Crystal	Space group	Functional	ΔEf [eV per atom]
Nb6Mn6BeGeSi2As2	P3, trigonal	DFT (r2SCAN)	-0.49